First-principles data

1. tetragonal Zr3Ni4Bi2Sb2 [I-42m]: HSE06+SOC S (undoped, τ ∝ 1/DOS, 300 K) -296 uV/K, S (undoped, τ ∝ 1/DOS, 600 K) -44 uV/K, S (undoped, τ ∝ 1/DOS, 900 K) -24 uV/K